Simulation summary

* ZrSi2 in Cmcm, #63, bound O–vacancy pair, with the vacancy on the Zr site,, O next to 2 Si, including the vacancy's formation, O taken from H2O with release of H2, removed Zr referred to the pure element: RPBE on rescaled r2SCAN geometries (remark: not checked against measurements) dissolution energy neglecting zero-point vibrations 4.14 eV, solution energy including r2SCAN zero-point energy 3.94 eV
* O vacancy occupied by a single H atom in amorphous In-Sn-Zn-O (In:Sn:Zn = 4:1:1), 11 sampled sites that can trap electrons, Fermi level at the conduction band minimum: r²SCAN (remark: a learned potential made the glass; not checked against measurements) share of sites most stable in charge state +1 100 %
* GaN, Sn_Ga-Cd_Ga complex, charge +1, spin 1/2, about Cs symmetry, nucleus: Ga with 4 N at 1.94 to 1.95 Å, 4.35 Å from the atom with the most spin, mean of 2 alike: HSE (remark: the isotropic part lacks core polarization) smallest-magnitude principal value of the ⁶⁹Ga hyperfine tensor -11.3 MHz, ⁶⁹Ga A-tensor eigenvalue of intermediate magnitude -13.7 MHz, gallium-69 hyperfine parameter along the principal axis of strongest coupling -14.0 MHz
* gaseous SePhCl, name: chloro(phenyl)selenium: binary-encounter-Bethe (BEB) theory on Hartree-Fock orbitals with an ωB97M-V threshold (remark: not checked against measurements) electron impact energy at maximum σ_ion 70 eV
* BN in F-43m, #216, diffusion of the F_N-V_N complex, path: the lowest for long-range travel, charge +3: HSE (remark: the pair may not be bound; not checked against measurements) migration energy 6.08 eV
* py adsorbed on a clean gold (111) surface (py = pyridine), coverage 0.86 per nm², intact: r2SCAN+rVV10 (remark: the real surface's reconstruction is left out) substrate deformation energy E_def,sub 0.03 eV, E_def(adsorbate) 0.02 eV, adsorbate-surface interaction energy relative to the deformed fragments -0.92 eV, nonlocal dispersion component of E_ads -0.37 eV
* HCOOH* dissociation to COOH* and H* on the Mo(321) surface at a Cp precoverage of 2.4 nm⁻², 1.67 nm² cell: harmonic transition-state theory on RPBE//rev-vdW-DF2 (remark: the layer has a lower arrangement that the search missed; the barrier may be far too high, as the path may not begin at the reactant's lowest pose; any barrier to entering the layer is left out) log10 of the reactive sticking coefficient at 300 °C, neglecting site blocking by the layer -5.4
* Si(100)-(2×1), with one H on each dimer atom, etch step Br2(g) → Br (on a further Si) + Br (on a further Si), with the surface's Si-Si parted, and Si-H formed (the first reaction of Br2 near the Si-Si back bond of (*Si)SiBr3; once the site has reacted with 2 HBr), 1.18 nm² cell: r2SCAN+rVV10 ZPE correction to the activation energy from the adsorbed state 0.01 eV, transition-state ZPVE relative to that of the separated reactants 0.02 eV, ΔZPE for reactant adsorption 0.01 eV, zero-point term in the energy of reaction, referenced to the separated reactants 0.02 eV
* α-Al2O3 in R-3c, Cl on O's site next to Ga on Al's site, charge 0, spin 1/2, about C1 symmetry, nucleus: Cl with 3 Al at 2.13 to 2.23 Å and 1 Ga at 2.43 Å, part of the defect, 2.43 Å from the atom with the most spin: HSE (remark: this charge is never the stable one; the isotropic part lacks core polarization; in a test radical the isotropic part was over 25% off the all-electron value) isotropic hyperfine parameter A_iso of chlorine-35 35.2 MHz, anisotropic ³⁵Cl hyperfine parameter b (A∥ = a + 2b) 4.85 MHz
* bare Ag(111), reaction Ti(NMe2)4 → Ti(NMe2)3* + NMe2* (dissociative adsorption), 1.15 nm² cell: r2SCAN+rVV10 zero-point energy correction to the activation energy from the adsorbed state -0.03 eV, change in the transition-state energy on including ZPE, versus separated reactants -0.03 eV, zero-point correction to E_ads before reaction -0.01 eV, change in the product's energy relative to the separated reactants on including ZPE -0.03 eV
* intermediate in the aqueous cleavage of the Si-N bond of Si(OSiH3)3-NHSiH3 (a cluster model of silicon oxynitride) by two HF, 3 further explicit waters, etchant at 1 mol/L, its parts already together, associative path; at this point: adduct: B3LYP-D4/C-PCM length of the Si–N bond to the leaving group 1.964 Å, silicon–fluorine distance in the new bond 1.723 Å, bond angle between the newly attached and departing groups 179 degrees
* clean AlN(10-10), reaction PH3(g) → PH2* + H* (dissociative adsorption; PH2 goes to the Al atom and H to the N atom) at two top atoms that face each other across a trough (bare Al and bare N), 1.23 nm² cell: transition-state theory on r2SCAN+rVV10 (remark: this method missed its lab check on barriers) log10 k for the surface reaction of the adsorbed reactant (k in s⁻¹, 1100 °C) 12.3, log10 k for the surface reaction of the adsorbed reactant (k in s⁻¹, 1350 °C) 12.5, log10 k for the surface reaction of the adsorbed reactant (k in s⁻¹, 1600 °C) 12.6
* bilayer of GaSe-type Ga2SeTe (Se-Ga-Ga-Te from the bottom) on SnSe2 with its upper layer shifted 5/12 of the cell's long diagonal from AbC CbbC stacking, sites lettered from the bottom, anions in capitals, strained to a common lattice, AbC AccA is at 1/3: r2SCAN+rVV10 (remark: not checked against measurements) energy relative to AbC AccA stacking 9.33 meV per unit cell, vertical separation between the closest atomic planes of neighboring layers 3.267 Å, electrostatic potential difference (vacuum above minus vacuum below) 423.6 mV
* gas-phase reaction Si(CH3)3(N(CH3)2) + SiH3NHSiH3 → Si(CH3)3(N(SiH3)2) + HN(CH3)2, second reactant: a molecular model of an imide bridge; surface modeled: silicon nitride: ωB97M-V//ωB97X-D3(BJ) (remark: not checked against measurements) Gibbs free energy change for the reaction at 100 °C and 1 bar -13.7 kJ/mol, Gibbs free energy change for the reaction at 200 °C and 1 bar -12.8 kJ/mol, Gibbs free energy change for the reaction at 300 °C and 1 bar -11.9 kJ/mol, Gibbs free energy change for the reaction at 400 °C and 1 bar -11.1 kJ/mol
* Re at the Σ5 (001) twist grain boundary in fcc Rh, one solute atom per 0.72 nm²: GGA-PBEsol (remark: the same calculation in r2SCAN missed its lab check) minimum segregation energy over all sites, relative to a substitutional site in bulk Rh (negative if bound) -0.15 eV
* non-crystalline Ga-Zn oxide of metal composition Ga:Zn = 1:5, O atom (bonded to 1 Ga and 2 Zn; to 1 Ga and 3 Zn without the defect; 1.54 Å from the defect) at interstitial H (charge -1; as a hydroxyl; nearest metals Ga at 2.2 Å, Ga at 2.5 Å, Zn at 2.6 Å, Zn at 2.6 Å and Zn at 2.9 Å): r²SCAN (remark: such values missed their lab check; a learned potential made the glass; it may ionize in a larger cell; metals trap two of the electrons, and in HSE06 such forms are almost never as stable as charge +1) C_Q (e²qQ/h) of ¹⁷O -3.49 MHz, quadrupolar asymmetry parameter η_Q 0.66
* a 3-atom Re cluster on bare TaC(100), unreacted with the surface: GGA-PBEsol (remark: the same calculation in r2SCAN+rVV10 missed its lab check) relative energy of the upright or heaped isomer with respect to the flat-lying isomer 2.82 eV
* CH3 adsorbed on Si-terminated IrSi(011) (axes b < a < c) precovered with 8.9 CH3 per nm², 1.57 nm² cell: r2SCAN+rVV10//rev-vdW-DF2 (remark: the same calculation in rev-vdW-DF2 missed its lab check on clean surfaces; the layer has a lower arrangement that the search missed) adsorption energy E_ads (negative = bound) -1.42 eV, adsorption energy difference from the bare surface (positive if weaker) 1.29 eV
* alpha-quartz SiO2 in P3221, #154, H_i-P_Si complex, net spin 1 μB at charge +1 and 0 μB at charge 0, in a metastable form at charge +1: DD-r2SCAN (remark: one charge is never the lowest (negative U)) total mass-weighted distortion ΔQ (+1/0) 4.46 amu^½ Å, largest atom displacement on changing charge state, +1/0 0.77 Å
* NiSi in Pnma, #62, I_i center, I takes a site of Si and pushes that atom out, under 1 bar each of HI and H2, if no compound forms: r²SCAN (remark: not checked against measurements; the lowest interstitial has a host atom off its site, which may take a high barrier to reach; the small cell strains the interstitial, raising its energy) common logarithm of the equilibrium I-to-host atom ratio in solid solution at 100 °C -100.1, common logarithm of the equilibrium I-to-host atom ratio in solid solution at 400 °C -57.9, common logarithm of the equilibrium I-to-host atom ratio in solid solution at 800 °C -38.2
* bare (001) surface of monoclinic ZrO2, etch step CHF3(g) → CF2 (near the surface, with no covalent bond to it) + F (on 2 Zr) + H (on 1 O) (CHF3 breaking its C-F bond), 1.07 nm² cell: transition-state theory on r2SCAN+rVV10 (remark: not checked against measurements; other bonds change too; the surface is metastable, as it has a lower form) common logarithm of the reaction frequency per free site in s⁻¹ at 25 °C, gas supplied at 1 Torr 1.5, common logarithm of the reaction frequency per free site in s⁻¹ at 250 °C, gas supplied at 1 Torr 1.6, common logarithm of the reaction frequency per free site in s⁻¹ at 600 °C, gas supplied at 1 Torr 1.9, log10 k (k in s⁻¹) at 25 °C, starting from the adsorbed state 2.4, log10 k (k in s⁻¹) at 250 °C, starting from the adsorbed state 6.7, log10 k (k in s⁻¹) at 600 °C, starting from the adsorbed state 9.1
* Nb4N3 in I4/mmm, Cd on Nb's site, the lowest of the inequivalent sites, rich limits set by the pure elements or spontaneous vacancies, ignoring other compounds: r²SCAN (remark: not checked against measurements) solution energy of Cd under Nb-rich conditions, relative to bulk Cd 3.15 eV, solution energy of Cd under N-rich conditions, relative to bulk Cd 1.52 eV
* fluorine at the symmetric [-111] tilt boundary Σ7 (321) of fcc iridium, substituting for Ir, 1.21 solute atoms per nm²: PBEsol + Landauer transport (remark: the same calculation in r2SCAN missed its lab check on pure metals' clean boundaries; may not be converged) added area-specific resistance vs. the undoped boundary 0.016 fΩ m², AR 0.740 fΩ m², R̄ 59.9 %, Landauer conductance per unit area 0.8098 ×10¹⁵ S/m²
* beta-Si3N4 (0001) (clean surface), C atom (in C3H7O; bonded to 3 H and C; C-C 1.51 Å) of reacted iPrOH (split into C3H7O (on Si) and H (on N)), coverage 0.67 per nm²: HSE06 ΔSCF on r2SCAN+rVV10 geometries (remark: not checked against measurements; the surface is metastable, as it has a lower form; other products may be lower) C 1s chemical shift with respect to C bonded to 3 H and C in isopropyl alcohol vapor, averaged over 2 atoms -1.21 eV